Calculated properties

crystal; space group; system; method; result
rhombohedral ordered In₀.₅Al₀.₅Bi; No. 160; (0001)-plane biaxial strain: +0.8%; PBEsol; "strain energy 0.936 meV/atom; mean in-plane stress σ_∥ (positive = tensile) 0.611 GPa"
monoclinic PdNi₇Ge₄Si₄; No. 6; (001)-plane biaxial strain: +0.75%; MACE-MPA-0 (machine-learned potential); "strain energy 0.730 meV/atom; mean in-plane stress σ_∥ (positive = tensile) 1.171 GPa"
delafossite CuInO₂; -; (0001)-plane biaxial strain: +1%; PBE; strain energy 0.890 meV/atom
orthorhombic CoFe; No. 65; +1.5% [100] uniaxial strain; PET-OMat-S (machine-learned potential); "strain energy 0.988 meV/atom; applied uniaxial stress (σ > 0 for tension) 1.841 GPa"
cubic Hf3N4; I-43d; -1% biaxial strain in the (111) plane; PET-MAD-S 1.6 (machine-learned potential); "strain energy 2.607 meV/atom; mean in-plane stress σ_∥ (positive = tensile) -3.831 GPa"
SnSb2Se2Te2; R3m; +1% uniaxial strain along [1-100]; LDA; "strain energy 0.533 meV/atom; applied uniaxial stress (σ > 0 for tension) 0.597 GPa"
rhombohedral C; No. 166; under uniaxial strain of +1% in the [112̄0] direction, other dimensions fixed; LDA; "strain energy 2.848 meV/atom; applied uniaxial stress (σ > 0 for tension) 10.46 GPa"
hexagonal ordered Ta₀.₅Nb₀.₅C; No. 187; (101̄0)-plane biaxial strain: +2.4%, cell clamped out of plane; PET-OMAD-S (machine-learned potential); "strain energy 27.89 meV/atom; mean in-plane stress σ_∥ (positive = tensile) 15.78 GPa"
tetragonal Sr₂TiTaO₆; No. 123; (001)-plane biaxial strain: -0.75%; PET-MAD-S 1.6 (machine-learned potential); "strain energy 1.850 meV/atom; mean in-plane stress σ_∥ (positive = tensile) -3.194 GPa"
tetragonal ordered HfGe₀.₅Si₀.₅O₄; No. 82; (110)-plane biaxial strain: -1.2%; PBEsol; "strain energy 3.773 meV/atom; mean in-plane stress σ_∥ (positive = tensile) -4.761 GPa"
rhombohedral Ge₃Si₁₁; No. 160; under uniaxial strain of +1% in the [0001] direction, other dimensions fixed; revTPSS; "strain energy 1.140 meV/atom; applied uniaxial stress (σ > 0 for tension) 1.806 GPa"
orthorhombic Ti₂Ta₂Ru₅Al; No. 38; +2% [001] uniaxial strain; MACE-MPA-0 (machine-learned potential); "strain energy 4.559 meV/atom; applied uniaxial stress (σ > 0 for tension) 4.892 GPa"
WSe₂; -; nanosheet, +2% in-plane biaxial strain; PBE; "strain energy 10.01 meV/atom; average in-plane stress (tensile positive) 2.633 N/m"
hexagonal close-packed Rh; -; under uniaxial strain of +1% in the [0001] direction, other dimensions fixed; MEAM (force field); "strain energy 2.259 meV/atom; applied uniaxial stress (σ > 0 for tension) 5.159 GPa"
spinel Ni₂GeO₄; -; (001)-plane biaxial strain: +0.8%; PET-OMat-S (machine-learned potential); "strain energy 1.055 meV/atom; mean in-plane stress σ_∥ (positive = tensile) 2.067 GPa"
rhombohedral ordered Mg₀.₆₂₅Zn₀.₃₇₅O; No. 160; (0001)-plane biaxial strain: +1%; rigid-ion Morse (force field); "strain energy 2.167 meV/atom; mean in-plane stress σ_∥ (positive = tensile) 3.628 GPa"
rhombohedral SrTi₂B₂O₇; No. 155; +3% [112̄0] uniaxial strain; PET-OMat-S (machine-learned potential); "strain energy 2.409 meV/atom; applied uniaxial stress (σ > 0 for tension) 1.698 GPa"
rhombohedral Cr₃FeO₆; No. 146; (0001)-plane biaxial strain: -3%, cell clamped out of plane; MACE-MPA-0 (machine-learned potential); "strain energy 23.56 meV/atom; mean in-plane stress σ_∥ (positive = tensile) -15.02 GPa"
HfTi5C3N3; Cm; +1.2% biaxial strain in the (100) plane; PET-MAD-S 1.6 (machine-learned potential); "strain energy 5.393 meV/atom; mean in-plane stress σ_∥ (positive = tensile) 6.865 GPa"
trigonal ordered Si₀.₅Ge₀.₅; No. 156; under uniaxial strain of -1.5% in the [11̄00] direction, other dimensions fixed; Tersoff (force field); "strain energy 2.527 meV/atom; applied uniaxial stress (σ > 0 for tension) -2.551 GPa"
Hf5NbN6; C2/m; +2% uniaxial strain along [100], other dimensions held; MACE-MPA-0 (machine-learned potential); "strain energy 6.062 meV/atom; applied uniaxial stress (σ > 0 for tension) 8.076 GPa"
orthorhombic ordered Ge₀.₂₅Si₀.₇₅; No. 26; +2.25% [001]/[100] shear strain; PET-MAD-S 1.6 (machine-learned potential); "strain energy 1.290 meV/atom; shear stress σ_s 0.936 GPa"
orthorhombic ordered Mg₀.₅Zn₀.₅O; No. 65; (001)-plane biaxial strain: -0.8%; rigid-ion Morse (force field); "strain energy 0.450 meV/atom; mean in-plane stress σ_∥ (positive = tensile) -0.702 GPa"
Zr4CAs4; I4/mmm; -3.6% biaxial strain in the (001) plane, other dimensions held; PBEsol; "strain energy 45.59 meV/atom; mean in-plane stress σ_∥ (positive = tensile) -8.339 GPa"
monoclinic ordered InAl₀.₅Ga₀.₅O₃; No. 8; (001)-plane biaxial strain: +1.5%, cell clamped out of plane; PBEsol; "strain energy 5.277 meV/atom; mean in-plane stress σ_∥ (positive = tensile) 4.918 GPa"
rhombohedral ordered InP₀.₄As₀.₆; No. 160; (112̄0)-plane biaxial strain: +1.5%, cell clamped out of plane; GFN1-xTB (tight binding); "strain energy 4.838 meV/atom; mean in-plane stress σ_∥ (positive = tensile) 1.828 GPa"
rhombohedral ordered Mg₀.₅Zn₀.₅Se; No. 160; (0001)-plane biaxial strain: -0.75%; LDA; "strain energy 0.979 meV/atom; mean in-plane stress σ_∥ (positive = tensile) -0.834 GPa"
trigonal ordered Al₀.₅Ga₀.₅P; No. 156; (0001)-plane biaxial strain: +2%; GFN1-xTB (tight binding); "strain energy 8.191 meV/atom; mean in-plane stress σ_∥ (positive = tensile) 2.874 GPa"
Sb₂SeTe₂; -; nanosheet, +1% uniaxial strain along the shortest lattice vector, other dimensions fixed; MACE-MPA-0 (machine-learned potential); "strain energy 0.465 meV/atom; uniaxial stress as force per unit width (positive for tension) 0.469 N/m"
rutile IrO₂; -; (110)-plane biaxial strain: -1%; PET-MAD-S 1.6 (machine-learned potential); "strain energy 4.869 meV/atom; mean in-plane stress σ_∥ (positive = tensile) -7.607 GPa"
Ge2Sb2Te5; Cm; -1% biaxial strain in the (001) plane; PBEsol; "strain energy 2.045 meV/atom; mean in-plane stress σ_∥ (positive = tensile) -1.090 GPa"
monoclinic CoPt₃GeSi₃; No. 6; (010)-plane biaxial strain: +1%; SevenNet-0 (machine-learned potential); "strain energy 0.883 meV/atom; mean in-plane stress σ_∥ (positive = tensile) 0.930 GPa"